r²SCAN+rVV10 predicts that the etch step (*Si)3Si(CH3) + H2O(g) → (*Si)2Si(CH3)(OH) + *SiH (H2O breaking the Si-Si back bond) on (111)-oriented Si with 100% of its top-layer atoms carrying one CH₃ apiece (1.15 nm² surface cell) has a Si-O distance at the transition state (a bond that the reaction forms) of 1.85 Å, a Si-H distance at the transition state (a bond that the reaction forms) of 1.81 Å, a scissile O–H bond length in the transition structure of 1.10 Å, a TS bond distance of the Si–Si bond cleaved in the reaction of 3.16 Å and a ν_imag(TS) (lower bound) of 444 cm^-1.

rev-vdW-DF2 gives CH₂CHCHCO on Ir(211) a shortest adsorbate-to-substrate C–Ir bond distance of 2.04 Å, a longest C-H bond length in the adsorbate of 1.10 Å, a longest C-C bond length in the adsorbate of 1.51 Å and a d_C–O of the adsorbed species of 1.21 Å.

HSE06 on r²SCAN geometries gives InGaZnO4 (R3m) with Hf on 11.1% of the Zn sites (1.4×10²¹ cm⁻³) (crystal with Ga and Zn in separate layers, periodic array of neutral dopants, at the undoped r2SCAN lattice, no spin-orbit coupling) (remark: not checked against measurements) a doping-induced shift of the lowest VBM-derived level of -0.631 eV, a lowest-sublevel spectral weight of the split valence band edge Ev of 7 %, an energy of the second-lowest VBM-derived level in the doped crystal relative to the undoped VBM of -0.194 eV and a spectral weight in the next-to-lowest level arising from valence band edge splitting of 56 %.

r²SCAN+rVV10 gives the reaction O-H* + Ru(tmm)(CO)3 → O-Ru(CO)3(tmm·H)* (Ru(tmm)(CO)3 = tricarbonyl(trimethylenemethane)ruthenium) on a-Al₂O₃ (7.2 OH/nm²) (1.11 nm² supercell) (remark: one patch of a glass that a learned potential made; the slab has a lower form) a length of the H-C bond created by the reaction, measured in the product of 1.09 Å and a length of the Ru-O bond created by the reaction, measured in the product of 2.03 Å.

r²SCAN gives C on O's site next to interstitial F in alpha-quartz SiO2 (space group P3221) (charge +1, atom: Si with 3 O at 1.59 to 1.60 Å and 1 C at 1.91 Å, 1.9 Å from the defect) a ground-state Bader charge of Si of 3.16 e and a shift in the QTAIM atomic charge of Si from its value in the defect-free crystal of -0.07 e.

PBEsol on r²SCAN geometries gives Co diffusion via vacancies in Nb₄N₃ (space group #139) (substitutional on the Nb site, paired with V_Nb) (remark: the same calculation in r2SCAN missed its lab check; a lower path may be missing) an extrinsic diffusion activation energy (fixed vacancy concentration) of 2.79 eV.

ωB97X-D3(BJ) predicts that gaseous RuCp(CO)2⁻ (singlet, anion of: dicarbonyl(cyclopentadienyl)ruthenium) has a zero-point energy correction of 2.736 eV.

HSE06 gives polar orthorhombic (Pca21) HfO2 with Si on 3.12% of the cation sites and Sn on 3.12% of the cation sites (stress-free, one quasi-random Hf30SiSnO64 cell) an εr^S (static, mean) of 22.0, a clamped static relative permittivity along a (long axis) of 18.3, an ε22^S (static) of 24.1 and an εc at fixed strain (static, polar axis) of 23.8.

HSE06 on r²SCAN geometries predicts that an In atom (bonded to 5 O at 2.08 to 2.29 Å) in amorphous InGaO_x (In/Ga = 2/1) (defect-free, melt-quenched sample 1) (remark: such values missed their lab check, which had only other elements; a learned potential made the glass) has a C_Q(¹¹⁵In) of -207 MHz.

HSE06 on r²SCAN geometries gives an O atom (bonded to 1 In and 2 Ga; 2.86 Å from the defect) at interstitial H (charge -1; as a hydroxyl; nearest metals Ga at 2.5 Å, Ga at 2.6 Å, Ga at 2.6 Å, In at 2.9 Å and In at 2.9 Å) in amorphous mixed oxide of indium, gallium and zinc in the atomic proportions 2:3:1 (remark: such values missed their lab check; a learned potential made the glass; it may ionize in a larger cell; metals trap two of the electrons, and in HSE06 such forms are almost never as stable as charge +1) a C_Q (e²qQ/h) of ¹⁷O of 4.93 MHz.

ωB97M-V/SMD//B3LYP-D4 predicts that the aqueous cleavage of the Si-O bond of SiF-O at a corner of the cage Si4O6, whose other corners bear H (a cluster model of SiO2) by acid hydrolysis with H3O⁺ (3 extra explicit H2O, [etchant] = 1 M, associative pathway) (remark: this method missed its lab check; probably too high, as the hydronium must stay beside the bond) has a ΔG of the reactant complex vs. separated reactants (25 °C) of 39.5 kJ/mol, a relative Gibbs energy of TS1 (Si-O bond forming and H transfer, 25 °C, separated reactants taken as zero) of 58.8 kJ/mol, a Gibbs energy change from the separated reactants to the first intermediate (adduct) at 25 °C of 53.4 kJ/mol, a Gibbs energy change from the separated reactants to transition state 2 (formation of the Si–O bond accompanied by hydrogen transfer) at 25 °C of 63.7 kJ/mol, a relative free energy at 25 °C of the adduct formed as the second intermediate, with the sum of the isolated reactants set to zero of 47.1 kJ/mol and a G(TS3, H transfer) − G(isolated reactants) at 25 °C of 50.8 kJ/mol.

HSE06 on r²SCAN geometries gives an In atom (bonded to 5 O at 2.05 to 2.18 Å) in low-density amorphous InGaZnO₄ (5.24 g/cm³) (defect-free, melt-quenched sample 7) (remark: such values missed their lab check, which had only other elements; a learned potential made the glass) a C_Q(¹¹⁵In) of -210 MHz.

RPBE//rev-vdW-DF2 gives the decomposition of adsorbed cyclo[CH₂CH₂CH₂CH₂CH₂CH₂CH₂CH] to adsorbed cyclo[CH₂CH₂CH₂CH₂CH₂CH₂CHCH] and adsorbed H on Si-terminated IrSi(011) (cell axes b < a < c) an Ea from the adsorbed reactant of 1.11 eV.

RPBE on r²SCAN geometries predicts that Ir substituting for Mo in amorphous MoN (avg. over sites) (remark: not checked against measurements; a learned potential made the glass; some hops end in hardly any well; only 2 sites gave a value; sites were chosen for an easy hop of the host's atom) has a relative activation energy for vacancy hopping vs Mo (barrier difference less binding) of -0.66 eV.

ωB97X-D3(BJ) gives gaseous FeH2(CO) (name: carbonyldihydridoiron) (remark: a ground state's spin is unsure) a Fe(center)–H(ligand) distance of 1.637 Å, a Fe–C interatomic distance of 2.113 Å, a smallest angle subtended at iron by its carbon and hydrogen neighbours of 112 degrees, a largest C–Fe–H bond angle of 113 degrees and an angle between two Fe–H bonds of 136 degrees.

HSE06 gives a Lu substitutional on Hf (Lu_Hf) in ferroelectric orthorhombic hafnium oxide (spin magnetic moments of 1 and 0 μB in charge states 0 and -1, respectively) (remark: the same atoms are lower as another defect; such barriers missed their lab check, and real ones can be far lower) a ΔEb for electron capture, q = 0 (classical, from potential energy curves along the configuration coordinate) of 2.13 eV.